Computed values

one-shot HSE06 on r²SCAN+rVV10 orbitals and geometries gives a substrate-free Hf$_{0.5}$Zr$_{0.5}$O$_2$ film 6 cation layers thick, cut parallel to the (110) plane of the tetragonal P42/nmc crystal (indexed on a 3.6 × 3.6 × 5.2 Å cell, Hf and Zr in alternate planes, with 4 H2O taken up on each face per 26 Å² cell) (remark: this method missed its lab check; some molecules are loosely bound and turn easily; sensitive to the arrangement of H; the k-mesh can miss a band edge) a mean bulk-based ionization potential (IP) of the top and bottom surfaces of 7.41 eV.
one-shot HSE06 on r²SCAN+rVV10 orbitals and geometries gives a slab model of the orthorhombic Pbcn ZrO$_2$ (001) surface (free-standing, 6 cation layers) (indexed on a 5.0 × 5.6 × 5.2 Å cell, with 2 H2O taken up on each face per 28 Å² cell) (remark: this method missed its lab check; the Pbcn crystal isn't quite a minimum; it may have no barrier to the lower form; sensitive to the arrangement of H; only metastable; the k-mesh can miss a band edge) a mean bulk-based ionization potential (IP) of the top and bottom surfaces of 7.62 eV.
one-shot HSE06 on r²SCAN+rVV10 orbitals and geometries gives the 6-cation-layer free-standing (10$\bar{1}$0) slab of hexagonal wurtzite ZnO (P63mc) (2×1 cell, with 1 × (O replaced by 2 Cl) on each face per 34 Å² cell) (remark: this method missed its lab check; the k-mesh can miss a band edge) a mean bulk-based ionization potential (IP) of the top and bottom surfaces of 8.21 eV.
HSE06 on r²SCAN+rVV10 geometries predicts that the 6-cation-layer free-standing (10$\bar{1}$0) slab of hexagonal wurtzite AlN (P63mc) (at -2% biaxial strain, bare) (remark: not checked against measurements; the k-mesh can miss a band edge) has a mean IE of the two faces of 6.44 eV, an electron affinity χ (two-surface average) of 2.43 eV and a calculated energy gap (counting any surface states) of 4.00 eV.
r²SCAN+rVV10 gives a freestanding (100)-oriented film of GeO$_2$ in the α-PbO$_2$ structure (Pbcn, 8 cation layers thick) (indexed on a 4.3 × 5.3 × 4.8 Å cell, bare) (remark: the same calculation in HSE06 missed its lab check; the k-mesh can miss a band edge) a mean bulk-based ionization potential (IP) of the top and bottom surfaces of 9.25 eV.
one-shot HSE06 on r²SCAN+rVV10 orbitals and geometries gives a free-standing fluorite-type CeO$_2$ (Fm-3m) nanosheet with (110) faces and 9 cation layers (bare) (remark: this method missed its lab check; the k-mesh can miss a band edge) a mean bulk-based ionization potential (IP) of the top and bottom surfaces of 6.03 eV.
one-shot HSE06 on r²SCAN+rVV10 orbitals and geometries gives a free-standing (111) film of 5 cation layers cut from polar orthorhombic (Pca21) HfO2 (polar axis c, with 3 H2O taken up on each face and 1 × (H⁺ taken off on the positive face and H⁺ added on the negative face) per 45 Å² cell) (remark: not checked against measurements; sensitive to the arrangement of H; the k-mesh can miss a band edge) an ionization energy (IE) of the surface toward which the polarization points of 7.70 eV, an ionisation potential at the negatively polarised face of 6.74 eV, an EA (positive polar face) of 1.83 eV, an electron affinity (negative polarization face) of 0.87 eV and a calculated energy gap (counting any surface states) of 5.87 eV.
one-shot HSE06 on r²SCAN+rVV10 orbitals and geometries gives a free-standing rutile (P42/mnm) TiO$_2$(110) slab with 4 cation layers (at +2% biaxial strain, bare) (remark: not checked against measurements; the k-mesh can miss a band edge) a mean IE of the two faces of 8.29 eV.